* orthorhombic IrSn2O6 in Pnnm: r2SCAN+rVV10 enthalpy of formation -1.57 eV per atom
* orthorhombic HfBa2OS3 in Cmcm: r2SCAN crystal density 5.53 g/cm³, E_compound − E_competing phases 29 meV per atom, atomization energy per atom 5.77 eV per atom